First-principles data

r²SCAN+D3(BJ) gives Ir substituting for Ta (IrTa) in Ta₂PdS₆ [C2/m] (1 in 6) a substitution energy of 3.94 eV.
r2SCAN predicts that S substituting for O (S_O) (site 2 of 3) in SrHfV₂O₈ [C2/m] (1 in 32) has a substitution energy of 2.27 eV.